Simulation summary

Zn2Sn2As3P (C2) by r2SCAN+rVV10 → shear modulus 38 GPa, Young's modulus 95 GPa
triclinic AlSb2Se2Cl4 (#2) by r2SCAN → shear modulus 4 GPa, Young's modulus 11 GPa